Simulation summary

When a vacancy–fluorine defect pair (v_{O}–F_{O}) in monoclinic HfO2 (on O bonded to 4 Hf at 2.20 Å on average and O bonded to 3 Hf at 2.08 Å on average, magnetization 1 μB per cell at charge +2 and 0 μB per cell at charge +1, not the lowest-energy form at charge +2) is calculated with DD-r2SCAN + one-dimensional multiphonon theory with HSE06 coupling (remark: the pair isn't bound at some charges; other routes probably dominate; such values missed their lab check badly, and real capture can be far faster), the direct multiphonon capture cross-section at 300 K (electron capture at charge +2) is 3.3e-20 cm².
When Ge on N's site in beta-Si3N4 in P63/m (on the N site with 3 Si neighbours at a mean 1.73 Å, net spin 1 μB at charge 0 and 0 μB at charge -1, in a metastable form at charge -1) is calculated with DD-r2SCAN + one-dimensional multiphonon theory with HSE06 coupling (remark: one charge is never the lowest (negative U); depends on where the coupling is taken; such values missed their lab check badly, and real capture can be far faster), the direct multiphonon capture cross-section at 300 K (electron capture at charge 0) is 7e-21 cm².
When a zinc dopant on a gallium site (Zn_{Ga}) in wurtzite GaN (N↑ − N↓ equivalent to 1 μB at q = 0 and 0 μB at q = -1) is calculated with r2SCAN + one-dimensional multiphonon theory with HSE06 coupling (remark: depends on the cell's size; from an extrapolated curve; near or past the s-wave limit, so it only shows fast capture; such values missed their lab check badly, and real capture can be far faster), the direct multiphonon capture cross-section at 300 K (hole capture at charge -1) is 4.1e-13 cm².
We ran HISS + one-dimensional multiphonon theory with HSE06 coupling on the hydrogen interstitial (H_{i}) in 4H-SiC in P6_3mc (N↑ − N↓ equivalent to 0 μB at q = +1 and 1 μB at q = 0) (remark: one charge is never the lowest (negative U); one vibration describes it poorly; from an extrapolated curve; other routes probably dominate; such values missed their lab check badly, and real capture can be far faster) and found that its direct multiphonon capture cross-section at 300 K (electron capture at charge +1) is 7.7e-16 cm².